Within r²SCAN+rVV10, TaSi$_2$N$_4$ [P$\bar{6}$m2] is found to have an enthalpy of formation of -1.24 eV per atom.